First-principles data

* hexagonal Ni1 Pd1 Si1 Sr1 (P-6m2): PET-OMat-S (machine-learned potential) (remark: without LO-TO splitting) maximum zone-center phonon frequency (no LO-TO splitting) 312 cm⁻¹